| Compound | Space group | System | Theory | Remark | Result |
|---|---|---|---|---|---|
| CsCl-type CoSi | Pm-3m | - | rSCAN | - | density of electronic states g(E) within roughly 0.2 eV on either side of the Fermi level 0.359 states/eV per atom; avg. Fermi velocity vF 3.847 10⁵ m/s; near-EF spin polarization -45.06 %; largest atomic spin magnetic moment 0.937 μ_B; energy difference ΔE with respect to the P213 phase 171.0 meV/atom |
| antiperovskite Mn3AlN | - | - | optB88-vdW | - | density of electronic states g(E) within roughly 0.2 eV on either side of the Fermi level 0.635 states/eV per atom; near-EF spin polarization -25.31 %; largest atomic spin magnetic moment 0.909 μ_B |
| B20 nickel monosilicide | #198 | - | DFT-PBEsol | - | density of electronic states g(E) within roughly 0.2 eV on either side of the Fermi level 0.350 states/eV per atom |
| In2PSb | P3m1 | - | DFT-PBEsol | - | density of electronic states g(E) within roughly 0.2 eV on either side of the Fermi level 0.058 states/eV per atom |
| GaSb | I-4m2 | -2.25% uniaxial strain along [110] | RPBE | - | density of electronic states g(E) within roughly 0.2 eV on either side of the Fermi level 0.428 states/eV per atom; avg. Fermi velocity vF 11.23 10⁵ m/s; uniaxial stress (tension positive) -1.956 GPa |
| copper scandium oxide | #123 | - | optB88-vdW | - | density of electronic states g(E) within roughly 0.2 eV on either side of the Fermi level 0.298 states/eV per atom; avg. Fermi velocity vF 5.187 10⁵ m/s |
| NiAs-type IrSn | #194 | - | DFT (LDA) | - | density of electronic states g(E) within roughly 0.2 eV on either side of the Fermi level 0.423 states/eV per atom; avg. Fermi velocity vF 7.054 10⁵ m/s |
| InAgO | #67 | - | PBEsol+U | doubtful | density of electronic states g(E) within roughly 0.2 eV on either side of the Fermi level 0.070 states/eV per atom |
| Ni3Al4 | #12 | - | DFT-PBEsol | - | density of electronic states g(E) within roughly 0.2 eV on either side of the Fermi level 0.492 states/eV per atom |
| MoReS4 | #187 | - | DFT-r2SCAN | - | density of electronic states g(E) within roughly 0.2 eV on either side of the Fermi level 0.394 states/eV per atom; near-EF spin polarization 62.60 %; largest atomic spin magnetic moment 0.784 μ_B |
| Pt2Si3 | #194 | -1.5% equibiaxial strain in (0001) | DFT-PBE | - | density of electronic states g(E) within roughly 0.2 eV on either side of the Fermi level 0.305 states/eV per atom; total energy per atom referenced to zero strain 7.046 meV/atom; mean in-plane normal stress in the tension-positive convention -4.765 GPa |
| InB2N2Sb | #156 | pressure: 1.5 GPa | PBEsol+D3(BJ) | - | density of electronic states g(E) within roughly 0.2 eV on either side of the Fermi level 0.128 states/eV per atom |